Simulation summary

At the DFT-HSE06 level, a substitutional Re impurity at the Zn site in hexagonal zinc telluride (ZnTe) (P6422) (1/12 substitution) shows a calculated max. energy gap near E_F of 0.633 eV, a calculated E_gap (HOMO-LUMO) of 0.633 eV, a cell spin magnetic moment of 1 μ_B and a maximum local spin moment of 0.853 μ_B. Experimentally, undoped ZnTe (cubic, F-43m) has a band gap of 2.25 eV (300 K).

According to SCAN0, cubic Ba2OsInO6 (Fm-3m) (remark: not the ground state) has a calculated max. energy gap near E_F of 3.510 eV, a calculated E_gap (HOMO-LUMO) of 3.510 eV and a maximum local spin moment of 2.207 μ_B.

According to HSEsol, ε-cobalt monosilicide has a calculated max. energy gap near E_F of 0.205 eV and a calculated E_gap (HOMO-LUMO) of 0.000 eV.

At the DFT-r2SCAN level, tetragonal ordered PbSe0.8Te0.2 (I4/mmm) shows a calculated max. energy gap near E_F of 0.565 eV and a calculated E_gap (HOMO-LUMO) of 0.565 eV.

According to HISS+SOC, tetragonal NaAuC2 (P4/mmm) has a calculated max. energy gap near E_F of 2.002 eV and a calculated E_gap (HOMO-LUMO) of 2.002 eV.

According to DFT-r2SCAN, rhombohedral Y6UO12 (R-3) has a calculated max. energy gap near E_F of 2.167 eV and a calculated E_gap (HOMO-LUMO) of 2.167 eV.

According to DFT-PBEsol, Ba substituting for Sr in SrMoF6 (P312) (1 in 6) has a calculated max. energy gap near E_F of 0.791 eV and a calculated E_gap (HOMO-LUMO) of 0.000 eV.

At the DFT-r2SCAN level, a substitutional Cl impurity at the Se site (site 3 of 4) in trigonal MgPb2Se3 (P-3m1) (1/18 substitution) shows a calculated max. energy gap near E_F of 0.371 eV and a calculated E_gap (HOMO-LUMO) of 0.000 eV.